First-principles data

Formula	Space group	Functional	net spin moment [μB per atom]
ordered Mg0.8Cd0.2Se	Cmc21, no. 36	r²SCAN	0.00
Ag2HgGeSeS3	Pc	r2SCAN+rVV10	0.00